First-principles data

Crystal; Symmetry; Theory; Result
cubic HfPd3; No. 221; BEEF-vdW; "density of states within about 0.2 eV of the Fermi energy 0.396 states/eV per atom; average Fermi velocity 2.275 10⁵ m/s; Hill shear modulus 79.18 GPa; VRH-averaged elastic modulus E 205.2 GPa; elastic stiffness coefficient c11 252.0 GPa; elastic stiffness coefficient c12 125.4 GPa"
Hf2Zr4FeSn2; Amm2; rVV10; density of states within about 0.2 eV of the Fermi energy 1.074 states/eV per atom